DFT results

MACE-MPA-0+D3(BJ) (machine-learned potential) run on GeS2 [P42/nmc, No. 137] finished: Voigt–Reuss–Hill shear modulus = 9.60 GPa, aggregate Young's modulus Y (VRH) = 24.43 GPa, C11 = 105.8 GPa, C12 = 3.75 GPa, C13 = 3.34 GPa, C33 = 9.53 GPa [experiment: GeS2 (amorphous): shear modulus = 8.9 GPa, Young's modulus = 20 GPa]
MACE-MPA-0 (machine-learned potential) run on CuSnBiSb [Pm, No. 6] finished: Voigt–Reuss–Hill shear modulus = 10.90 GPa, aggregate Young's modulus Y (VRH) = 30.16 GPa, Poisson's ratio (Voigt–Reuss–Hill average) = 0.384, polycrystalline longitudinal elastic wave velocity v_l = 2.932 km s⁻¹, speed of sound (shear waves, polycrystal) = 1.274 km s⁻¹, Debye temperature from elastic constants = 135.4 K
MACE-MPA-0 (machine-learned potential) run on ordered Ga0.5Al0.5Bi [Aem2, No. 39] finished: Voigt–Reuss–Hill shear modulus = 18.15 GPa, aggregate Young's modulus Y (VRH) = 48.14 GPa, maximum zone-centre phonon frequency ω_max of the modelled cell = 251.2 1/cm, configurational energy (I-42d ordering taken as zero) = 0.242 meV/atom, Poisson's ratio (Voigt–Reuss–Hill average) = 0.326, polycrystalline longitudinal elastic wave velocity v_l = 3.285 km s⁻¹
PET-OMat-S (machine-learned potential) run on Ta4V6SnSi [P-3m1, No. 164] finished: Voigt–Reuss–Hill shear modulus = 70.33 GPa, aggregate Young's modulus Y (VRH) = 186.8 GPa, C11 = 259.3 GPa, C12 = 127.9 GPa, C13 = 142.7 GPa, C33 = 292.8 GPa
PET-MAD-S 1.6 (machine-learned potential) run on BeAg2GeS4 [I-42m, No. 121] finished: Voigt–Reuss–Hill shear modulus = 26.56 GPa, aggregate Young's modulus Y (VRH) = 70.22 GPa, C11 = 80.90 GPa, C12 = 56.76 GPa, C13 = 51.25 GPa, C33 = 117.2 GPa
r2SCAN run on CuFe2Se4 [C2/m, No. 12] (remark: doubtful) finished: Voigt–Reuss–Hill shear modulus = 19.05 GPa, aggregate Young's modulus Y (VRH) = 49.49 GPa, Poisson's ratio (Voigt–Reuss–Hill average) = 0.299, polycrystalline longitudinal elastic wave velocity v_l = 3.230 km s⁻¹, speed of sound (shear waves, polycrystal) = 1.730 km s⁻¹, Debye temperature from elastic constants = 218.3 K
MACE-MPA-0 (machine-learned potential) run on zinc-blende SrO finished: Voigt–Reuss–Hill shear modulus = 15.13 GPa, aggregate Young's modulus Y (VRH) = 41.84 GPa, ΔE relative to the B1 phase = 138.9 meV/atom, Poisson's ratio (Voigt–Reuss–Hill average) = 0.383, polycrystalline longitudinal elastic wave velocity v_l = 4.587 km s⁻¹, speed of sound (shear waves, polycrystal) = 1.998 km s⁻¹ [experiment: SrO (Fm-3m): shear modulus = 58.7 GPa, Young's modulus = 142.3 GPa (300 K, Hill average of single-crystal elastic constants), Poisson's ratio = 0.21; SrO (rock salt, Fm-3m): longitudinal speed of sound = 5.674 km/s (single crystal, 300 K, Hill average from single-crystal constants, ultrasonic pulse), transverse speed of sound = 3.423 km/s (single crystal, 298 K, Hill average from single-crystal constants, ultrasonic pulse)]
MACE-MPA-0 (machine-learned potential) run on Zn2Sn2SiO8 [C2/m, No. 12] finished: Voigt–Reuss–Hill shear modulus = 33.99 GPa, aggregate Young's modulus Y (VRH) = 87.58 GPa, Poisson's ratio (Voigt–Reuss–Hill average) = 0.288, polycrystalline longitudinal elastic wave velocity v_l = 4.745 km s⁻¹, speed of sound (shear waves, polycrystal) = 2.588 km s⁻¹, Debye temperature from elastic constants = 363.7 K
PBEsol run on 2H delafossite InAgO2 finished: Voigt–Reuss–Hill shear modulus = 31.73 GPa, aggregate Young's modulus Y (VRH) = 87.69 GPa, C11 = 171.1 GPa, C12 = 72.65 GPa, C13 = 90.46 GPa
PET-OMat-S (machine-learned potential) run on K4PdP2 [R-3m] finished: Voigt–Reuss–Hill shear modulus = 7.96 GPa, aggregate Young's modulus Y (VRH) = 20.68 GPa, C11 = 30.12 GPa, C12 = 12.40 GPa, C13 = 8.45 GPa, C33 = 35.61 GPa
MACE-MPA-0 (machine-learned potential) run on Ca3GdNP2 [Immm, No. 71] finished: Voigt–Reuss–Hill shear modulus = 42.84 GPa, aggregate Young's modulus Y (VRH) = 105.8 GPa, Poisson's ratio (Voigt–Reuss–Hill average) = 0.235, polycrystalline longitudinal elastic wave velocity v_l = 5.789 km s⁻¹, speed of sound (shear waves, polycrystal) = 3.408 km s⁻¹, Debye temperature from elastic constants = 396.9 K
EAM (force field) run on Pt3Ni5 [P4/mmm, No. 123] finished: Voigt–Reuss–Hill shear modulus = 57.48 GPa, aggregate Young's modulus Y (VRH) = 157.0 GPa, C11 = 287.9 GPa, C12 = 139.4 GPa, C13 = 176.2 GPa, C33 = 208.0 GPa
PET-OMat-S (machine-learned potential) run on Zr2PtIr3Si4 [P-4m2, No. 115] finished: Voigt–Reuss–Hill shear modulus = 59.30 GPa, aggregate Young's modulus Y (VRH) = 161.9 GPa, C11 = 250.6 GPa, C12 = 169.5 GPa, C13 = 167.4 GPa, C33 = 295.6 GPa
SG4 run on K2CdPb [Cmcm, No. 63] finished: Voigt–Reuss–Hill shear modulus = 7.82 GPa, aggregate Young's modulus Y (VRH) = 19.62 GPa, Poisson's ratio (Voigt–Reuss–Hill average) = 0.253, polycrystalline longitudinal elastic wave velocity v_l = 2.333 km s⁻¹, speed of sound (shear waves, polycrystal) = 1.341 km s⁻¹, Debye temperature from elastic constants = 131.9 K
PET-OMat-S (machine-learned potential) run on Ag2CdGeS3Se [Cm, No. 8] finished: Voigt–Reuss–Hill shear modulus = 16.09 GPa, aggregate Young's modulus Y (VRH) = 43.68 GPa, Poisson's ratio (Voigt–Reuss–Hill average) = 0.357, polycrystalline longitudinal elastic wave velocity v_l = 3.851 km s⁻¹, speed of sound (shear waves, polycrystal) = 1.815 km s⁻¹, Debye temperature from elastic constants = 209.4 K
Stillinger-Weber (force field) run on Cd3Zn2SSe4 [R3m, No. 160] finished: Voigt–Reuss–Hill shear modulus = 31.88 GPa, aggregate Young's modulus Y (VRH) = 81.33 GPa, C11 = 113.7 GPa, C12 = 41.09 GPa, C13 = 33.88 GPa, C33 = 100.5 GPa
EAM (force field) run on TaPd [Pm-3m, No. 221] (remark: doubtful: the cell is unstable against strain in DFT) finished: Voigt–Reuss–Hill shear modulus = 43.31 GPa, aggregate Young's modulus Y (VRH) = 121.6 GPa, Poisson's ratio (Voigt–Reuss–Hill average) = 0.404
SevenNet-l3i5 (machine-learned potential) run on BaCaCu4O6 [P21/m] finished: Voigt–Reuss–Hill shear modulus = 22.08 GPa, aggregate Young's modulus Y (VRH) = 57.73 GPa, Poisson's ratio (Voigt–Reuss–Hill average) = 0.307, polycrystalline longitudinal elastic wave velocity v_l = 4.029 km s⁻¹, speed of sound (shear waves, polycrystal) = 2.126 km s⁻¹, Debye temperature from elastic constants = 287.3 K
HSE06 run on Cd2CoC10N4O8H14Cl4 [P-1] finished: Voigt–Reuss–Hill shear modulus = 7.61 GPa, aggregate Young's modulus Y (VRH) = 19.86 GPa, largest single-site spin moment (m_max) = 2.715 μ_B, Poisson's ratio (Voigt–Reuss–Hill average) = 0.306, polycrystalline longitudinal elastic wave velocity v_l = 3.489 km s⁻¹, speed of sound (shear waves, polycrystal) = 1.846 km s⁻¹
PET-MAD-S 1.6 (machine-learned potential) run on Mg5Ag6In [Immm] finished: Voigt–Reuss–Hill shear modulus = 27.84 GPa, aggregate Young's modulus Y (VRH) = 73.35 GPa, Poisson's ratio (Voigt–Reuss–Hill average) = 0.317, polycrystalline longitudinal elastic wave velocity v_l = 3.939 km s⁻¹, speed of sound (shear waves, polycrystal) = 2.038 km s⁻¹, Debye temperature from elastic constants = 258.1 K
PET-MAD-S 1.6 (machine-learned potential) run on SnSi4 [I41/amd], on the lattice of GeSi4 finished: Voigt–Reuss–Hill shear modulus = 42.22 GPa, aggregate Young's modulus Y (VRH) = 112.9 GPa, C11 = 179.7 GPa, C12 = 72.00 GPa, C13 = 95.52 GPa, C33 = 155.3 GPa
EAM (force field) run on TiW2 [P63/mmc] finished: Voigt–Reuss–Hill shear modulus = 72.39 GPa, aggregate Young's modulus Y (VRH) = 190.8 GPa, C11 = 284.3 GPa, C12 = 119.5 GPa, C13 = 123.3 GPa, C33 = 270.0 GPa
PET-MAD-S 1.6 (machine-learned potential) run on Ir4In3Sn3 [P2/m, No. 10] finished: Voigt–Reuss–Hill shear modulus = 50.16 GPa, aggregate Young's modulus Y (VRH) = 133.7 GPa, Poisson's ratio (Voigt–Reuss–Hill average) = 0.333, polycrystalline longitudinal elastic wave velocity v_l = 3.995 km s⁻¹, speed of sound (shear waves, polycrystal) = 2.000 km s⁻¹, Debye temperature from elastic constants = 248.3 K
PET-OMat-S+D3(BJ) (machine-learned potential) run on Ga6TeSe2S3 [P3m1, No. 156] finished: Voigt–Reuss–Hill shear modulus = 18.90 GPa, aggregate Young's modulus Y (VRH) = 47.24 GPa, C11 = 93.15 GPa, C12 = 22.63 GPa, C13 = 11.16 GPa, C33 = 37.52 GPa
PBEsol run on Cd2GeSe4 [I-42m, No. 121] finished: Voigt–Reuss–Hill shear modulus = 13.40 GPa, aggregate Young's modulus Y (VRH) = 34.88 GPa, C11 = 43.19 GPa, C12 = 17.14 GPa, C13 = 26.08 GPa
PET-OMat-S+D3(BJ) (machine-learned potential) run on CaGa2SSe3 [P1, No. 1] finished: Voigt–Reuss–Hill shear modulus = 14.62 GPa, aggregate Young's modulus Y (VRH) = 37.55 GPa, Poisson's ratio (Voigt–Reuss–Hill average) = 0.284, polycrystalline longitudinal elastic wave velocity v_l = 3.359 km s⁻¹, speed of sound (shear waves, polycrystal) = 1.845 km s⁻¹, Debye temperature from elastic constants = 210.1 K
PET-OMat-S (machine-learned potential) run on Hg2GeSiP4 [I-4, No. 82] finished: Voigt–Reuss–Hill shear modulus = 37.30 GPa, aggregate Young's modulus Y (VRH) = 94.88 GPa, C11 = 106.5 GPa, C12 = 50.61 GPa, C13 = 54.00 GPa, C33 = 93.96 GPa
SevenNet-0 (machine-learned potential) run on ordered Si0.5Ge0.5 [Pnnm, No. 58], same cell size and shape as SiSn finished: Voigt–Reuss–Hill shear modulus = 22.86 GPa, aggregate Young's modulus Y (VRH) = 51.18 GPa, Poisson's ratio (Voigt–Reuss–Hill average) = 0.120, polycrystalline longitudinal elastic wave velocity v_l = 4.187 km s⁻¹, speed of sound (shear waves, polycrystal) = 2.752 km s⁻¹, Debye temperature from elastic constants = 296.5 K
r2SCAN run on Mn5Pb2Al [I4/mmm, No. 139] (remark: doubtful) finished: Voigt–Reuss–Hill shear modulus = 22.55 GPa, aggregate Young's modulus Y (VRH) = 60.31 GPa, C11 = 127.4 GPa, C12 = 23.07 GPa, C13 = 47.73 GPa, C33 = 72.34 GPa
SevenNet-l3i5 (machine-learned potential) run on MgCoSn2O6 [R3, No. 146] finished: Voigt–Reuss–Hill shear modulus = 55.38 GPa, aggregate Young's modulus Y (VRH) = 146.5 GPa, C11 = 245.2 GPa, C12 = 120.1 GPa, C13 = 83.30 GPa, C33 = 195.5 GPa
MACE-MPA-0 (machine-learned potential) run on Sn3Bi2Se6 [P-31m, No. 162] finished: Voigt–Reuss–Hill shear modulus = 15.78 GPa, aggregate Young's modulus Y (VRH) = 41.32 GPa, C11 = 51.78 GPa, C12 = 26.94 GPa, C13 = 26.33 GPa, C33 = 63.85 GPa
PET-OMAD-S (machine-learned potential) run on ZnHg3S4 [R3m] finished: Voigt–Reuss–Hill shear modulus = 17.42 GPa, aggregate Young's modulus Y (VRH) = 47.73 GPa, C11 = 85.33 GPa, C12 = 45.61 GPa, C13 = 45.91 GPa, C33 = 107.5 GPa